First-principles data

Formula, Space group, Theory, Result
TiAl2MgO6, "R-3, rhombohedral", r2SCAN+rVV10, net magnetic moment 0.00 μB/atom
IrPdLa2O6, "P-1, triclinic", r²SCAN, theoretical band gap 0.37 eV
ZnY2GeO6, "Fddd, orthorhombic", r²SCAN, volume 12.4 Å³/atom
Mn3AlB, Pm-3m, SCAN, net magnetic moment 1.88 μB/atom